r²SCAN run on tetragonal AgZn2(PO4)2 (I4cm, no. 108) finished: crystallographic density D_x = 3.76 g/cc, formation energy with respect to competing phases = 41 meV per atom, E_coh per atom = 4.57 eV per atom